First-principles data

With r2SCAN, we obtain for an excess Bi atom in non-crystalline Ti37Al27C36 (relaxed from the largest voids, site-averaged) (remark: a learned potential made the glass) a magnetic moment of Bi (at the easiest hop's saddle) of 0 μB and a distance from Bi to its nearest atom (at the easiest hop's saddle) of 2.63 Å.